Computed values

At the r²SCAN level, RbMgSbBr$_6$ [P312] shows a calculated band gap of 3.35 eV.
At the HSE level, ordered Cd$_{0.625}$Hg$_{0.375}$Te [Fmm2] shows a calculated widest gap near the Fermi level of 0.841 eV and a calculated gap between filled and empty levels of 0.841 eV.
At the HSE level, a bismuth substitutional on copper ($\mathrm{Bi_{Cu}}$) in L1₁-ordered PtCu (1 in every 16 substituted) shows a density of states within about 0.4 eV of the Fermi level of 0.348 states/eV per atom.
At the HSE level, a (10$\bar{1}$0) slab of Y$_2$Pt$_3$Cu [P6$_3$/mmc] (t$_{film}$ = 9.4 Å) shows a calculated band gap of 0.00 eV.
At the r²SCAN level, a (10$\bar{1}$0) slab of Ag$_5$Se [P$\bar{6}$2m] (t$_{film}$ = 13.1 Å) shows a work function of 4.99 eV.
According to GGA-PBEsol, a calcium substitutional on iron ($\mathrm{Ca_{Fe}}$) in linzhiite (FeSi$_2$) (1 in every 8 substituted) has a substitution energy of 5.56 eV.
According to SG4, a (11$\bar{2}$0) slab of LaScNi$_2$Ga$_2$ [P$\bar{3}$m1] (t$_{film}$ = 8.5 Å) (remark: doubtful: it includes the strain energy of another functional's geometry) has a surface energy of 1.55 J/m2.
According to vdW-DF-cx, a neutral Ru vacancy (next to 2 Ge, 2 Mo, 4 Ru and 6 Si) in Mo2Ru3Si3Ge2 [P2/m] (30-atom cell, from the pure elements) (remark: doubtful: it includes the strain energy of another functional's geometry) has a formation energy of 1.91 eV.
According to LAK, ordered Ta$_{0.5}$Nb$_{0.5}$C [R$\bar{3}$m] has a density of states within about 0.4 eV of the Fermi level of 0.322 states/eV per atom.
At the r²SCAN level, a chromium substitutional on phosphorus ($\mathrm{Cr_{P}}$) in Ag$_3$PS$_4$ [Pmn2$_1$] (1 in every 4 substituted) (remark: doubtful) shows a substitution energy of -0.22 eV.
According to RPA@r²SCAN, SnGe$_2$C$_3$Si$_2$ [P1] has an energy of mixing from SnGe5Si2 and SnC5Si2 in the I-4 structure of 38.86 meV/atom.
According to HSE, the neutral hydrogen interstitial ($\mathrm{H_{i}}$) in Sr$_2$La$_4$Sn$_3$O$_2$ [I4/mmm] (33-atom host supercell, chemical potentials taken from the elemental phases) (remark: doubtful: it includes the strain energy of another functional's geometry) has a formation energy of 0.25 eV.
According to HSE12, a molybdenum substitutional on cobalt ($\mathrm{Mo_{Co}}$) in Co$_3$Si [P6$_3$/mmc] (1 in every 18 substituted) has a density of states within about 0.4 eV of the Fermi level of 0.273 states/eV per atom.
As measured, PbSe (Fm-3m) has a band gap of 0.27 eV (approximate). At the r²SCAN+rVV10 level, rock-salt PbSe shows a calculated widest gap near the Fermi level of 0.572 eV and a calculated gap between filled and empty levels of 0.572 eV.
At the r²SCAN level, HfNbCS [P$\bar{6}$m2] shows a lowest optical phonon at the zone centre (negative if imaginary) of 82.71 cm⁻¹.
At the GGA-PBEsol level, the (001) surface of NbNi4P2 [P42/mnm] (7.0 Å film) shows a surface energy of 2.34 J/m2.
According to GGA-PBEsol, Bi substituting for Ge in Nb2Mn3Ge [P63/mmc] (25% Bi) has a density of states within about 0.4 eV of the Fermi level of 1.067 states/eV per atom, a spin polarisation near the Fermi level of 44.79 %, a net spin moment of the cell of 11.95 μB and a largest spin moment on one atom of 1.209 μB.
According to SOGGA, a (100) slab of Na$_2$TlPS$_4$ [I$\bar{4}$2m] (t$_{film}$ = 7.0 Å) has an ionization energy of 5.64 eV.
According to r²SCAN, a sulfur substitutional on oxygen ($\mathrm{S_{O}}$) (site 8 of 8) in ordered Hf$_{0.5}$Ti$_{0.5}$SiO$_4$ [Pm] (1 in every 32 substituted) has a substitution energy of 4.98 eV.
According to r²SCAN+rVV10, a (11$\bar{2}$0) slab of CsScMnBr$_6$ [P312] (t$_{film}$ = 10.2 Å) has a net magnetic moment of 0.56 μB/atom.
According to HSE, a (101) slab of Tl$_2$MnCl$_2$Br$_4$ [I4/mmm] (t$_{film}$ = 17.1 Å) has a largest spin moment on one atom of 3.392 μB.
At the r²SCAN level, a carbon substitutional on boron ($\mathrm{C_{B}}$) (9-fold site) in HfNb$_2$B$_4$ [Immm] (1 in every 20 substituted) shows a lattice constant a of 3.149 Å, a lattice constant b of 3.358 Å, a lattice constant c of 14.15 Å, a mean distance from the doped site to its 2 nearest neighbours of 1.797 Å and a change in volume per atom of -0.570 %.
According to MACE-MPA-0 (machine-learned potential), Zn$_4$Hf$_3$SnO$_{12}$ [P$\bar{1}$] has an elastic Debye temperature of 474.4 K.
At the DFT-LDA level, a (100) surface slab of Sc$_6$CN$_2$ (approximately 14 Å thick, indexed in the ordered unit cell, with Al on the outermost Sc sites) shows a density of states within about 0.2 eV of the Fermi level of 0.524 states/eV per atom.
According to HISS, Rb4MnBr6 [R-3c] has a calculated widest gap near the Fermi level of 5.042 eV, a calculated gap between filled and empty levels of 5.042 eV and a largest spin moment on one atom of 4.722 μB.
According to r²SCAN, a (11$\bar{2}$0) slab of RbLiHgF$_6$ [P312] (t$_{film}$ = 10.8 Å) (remark: doubtful: it includes the strain energy of another functional's geometry) has a surface energy of 0.20 J/m2.
At the HSE level, a (11$\bar{2}$0) slab of MgIr$_2$Zn$_6$ [R$\bar{3}$m] (t$_{film}$ = 14.6 Å) (remark: doubtful: it includes the strain energy of another functional's geometry) shows a surface energy of 1.04 J/m2.
According to r²SCAN, GaAlS3 [R3c] has a density of 3.628 g/cm³, a mean distance to the nearest neighbour of 2.376 Å, a lattice constant a of 6.087 Å, a lattice constant c of 16.51 Å and a mean distance from Ga to its 6 nearest neighbours of 2.466 Å.
According to LDA (VWN), LaIr$_3$Pt$_2$ [P6/mmm] has a density of states within about 0.4 eV of the Fermi level of 0.855 states/eV per atom.
At the DFT-LDA level, the (11-20) surface of LaScSe2 [R-3m] (7.9 Å film) (remark: doubtful: it includes the strain energy of another functional's geometry) shows a surface energy of 1.05 J/m2.
According to PET-OMat-S (machine-learned potential), a (110) slab of Y$_4$RuPt$_3$ [P4/mmm] (t$_{film}$ = 4.8 Å) has a surface energy of 0.99 J/m2.
At the GGA-PBEsol level, Sr2ZrMnO6 [Fm-3m] (remark: not the ground state) shows a Poisson's ratio (Hill average) of 0.258, a longitudinal speed of sound in a polycrystal of 7.487 km/s, a transverse speed of sound in a polycrystal of 4.276 km/s and an elastic Debye temperature of 614.4 K.